DFT results

Hf5C4N in C2/m, monoclinic, neutral N antisite on the C site (site 2 of 2), vs. pure elements, 30 atoms/cell by DFT (r2SCAN) → defect formation energy -1.72 eV
Ag6Cu3AlIn2 in C2/m by hybrid DFT (HSE06) (remark: doubtful: it includes the strain energy of another functional's geometry) → mixing enthalpy with respect to P4/mmm Ag2CuAl and P4/mmm Ag2CuIn 5.640 meV atom⁻¹
Y4O in Pm-3m, cubic, Hf incorporated on the Y sublattice (12-fold site), 1 out of 32 by r²SCAN+SOC → substitution energy E_sub 0.14 eV
La3BiS2 in P-3m1, (11-20) surface, 8.6 Å film by PET-OMAD-S (machine-learned potential) → surface energy per unit area 0.72 J/m²
GaAl3N2P2 in P3m1, (11-20) surface, 8.7 Å film by DFT-LDA (remark: doubtful: it includes the strain energy of another functional's geometry) → surface energy per unit area 0.56 J/m²
scheelite-type zirconium germanate, Mn incorporated on the Ge sublattice, 12.5% Mn-doped by r²SCAN+rVV10 → total magnetization of the cell 3 Bohr magnetons, largest on-site spin moment 2.489 Bohr magnetons
Ag2TeI4(100) in I4/m, tetragonal, 16.0-Å-thick slab by N12-SX → conduction band minimum below the vacuum level 4.53 eV
ZrNbCN in P3m1, trigonal, neutral Zr-site vacancy, cell size N_atoms = 36 by DFT (PBEsol) → N(E) within ~0.4 eV of E_F 0.320 states/eV per atom
ordered ScAs0.5Sb0.5 in P63/mmc, hexagonal by DFT (r2SCAN) → cell length a 3.997 angstrom, c 13.31 angstrom
Ca2Ge3O8 in C2/m, monoclinic by DFT (r2SCAN) (remark: doubtful) → orientationally averaged effective hole mass (harmonic average) 2.479 m₀
NiAsO4(100) in I41md, tetragonal, 9.3-Å-thick slab by GAM → theoretical band-gap energy 0.00 eV
CdBiSb in P1, triclinic, neutral Bi antisite on the Cd site (site 2 of 2), cell size N_atoms = 36 by hybrid DFT (HSE06) → N(E) within ~0.4 eV of E_F 0.357 states/eV per atom
CaGe2As2 in R-3m, rhombohedral, 2D slab, thickness of 3 layers by r²SCAN+rVV10 → conduction band minimum below the vacuum level 3.81 eV
Sn4PtS9Se in Cm, monoclinic, 2D slab, thickness of 2 layers by rVV10 → cleavage energy E_cl 0.38 J/m²
Rh4NiPdZn6 in I4/mmm, tetragonal by DFT (r2SCAN) → volumetric mass density 10.16 g/cm^3, mean NN distance 2.569 angstrom, cell length a 4.226 angstrom, c 17.74 angstrom, Pd–neighbour distance averaged over the 8 closest atoms 2.572 angstrom, Ni–neighbour distance averaged over the 8 closest atoms 2.572 angstrom
ordered RuGe0.5Sn0.5(110) in P4/mmm, tetragonal, 8.7-Å-thick slab by hybrid DFT (HSE06) (remark: doubtful: it includes the strain energy of another functional's geometry) → surface energy per unit area 1.31 J/m²
Ca3Au2Ga7 in C2/m, monoclinic by hybrid DFT (HSE06) → N(E) within ~0.4 eV of E_F 0.295 states/eV per atom
Nb3B2 in P4/mbm by DFT (r2SCAN) → cell length a 6.206 angstrom, c 3.295 angstrom, volumetric mass density 7.861 g/cm^3, mean NN distance 2.228 angstrom, Nb–neighbour distance averaged over the 6 closest atoms 2.525 angstrom; vs experiment: a = 6.185, c = 3.28 Å (tetragonal), density = 8 g/cm³ (X-ray)
L12 NbIr3, Co incorporated on the Ir sublattice, 16.7% Co-doped by r²SCAN+SOC → N(E) within ~0.4 eV of E_F 0.481 states/eV per atom
ZrTeSe4 in P2/m, monoclinic, Hf incorporated on the Zr sublattice, 1 out of 4 by r²SCAN+D3(BJ) → 50th-percentile optical transition energy 2.760 eV
MoAl(100) in P4/nmm, tetragonal, 4.8-Å-thick slab by DFT (r2SCAN) → mean NN distance 2.613 angstrom, film thickness measured between the outermost atomic centers 3.412 angstrom, closest atom–atom distance 2.535 angstrom
Hf2As in P31m, trigonal, Pb incorporated on the As sublattice (site 1 of 2), 1 out of 9 by hybrid DFT (HSE06) → N(E) within ~0.4 eV of E_F 0.461 states/eV per atom
RhPd2Cu5(100) in I4/mmm, tetragonal, 9.5-Å-thick slab by DFT (PBEsol) → workfunction 5.04 eV
W2VSnS8 in Imm2, orthorhombic by DFT-LDA → N(E) within ~0.4 eV of E_F 0.323 states/eV per atom, spin polarisation of the electronic states near the Fermi level 10.89 %, largest on-site spin moment 0.706 Bohr magnetons